HfMn2 (0001) (space group P6_3/mmc), terminated by 3 Mn, with Hf beneath / DFT-r2SCAN / E_vac − EF 4.28 eV
Sc2SbTe (space group P63/mmc), (10-11) surface, ending in Te over Sc and Sb / r2SCAN+rVV10 / E_vac − EF 3.95 eV